Computed values

crystal; symmetry; system; method; remark; ideal strength under isotropic triaxial tension (first maximum of the Cauchy stress) [GPa]; mean linear engineering strain corresponding to the ideal strength [%]
Al3Sc; Pm-3m; L12 structure, in hydrostatic tension; PBEsol; "not checked against measurements; in r2SCAN an instability sets in before the peak"; 15.2; 16